Computed values

Mn4Ni3As4 (P-43m), (211) surface; DFT (r2SCAN); surface energy: 1.3 J/m2
ordered Mg0.75Zn0.25S (P-43m), (110) surface; DFT (r2SCAN); surface energy: 0.6 J/m2